Calculated properties

We ran PBEsol on Au7Pb in Fm-3m, no. 225 (remark: doubtful) and found that its elastic Debye temperature is 111.1 K.

We ran WC on LaBiCu2O4 in P-3m1, no. 164 and found that its elastic Debye temperature is 244.4 K.

We ran HSE06 on Sc4SiSe3 in Cmmm and found that its elastic Debye temperature is 419.9 K.

We ran r²SCAN on Ta2Nb3Pd in Cmmm, no. 65 and found that its elastic Debye temperature is 286.5 K.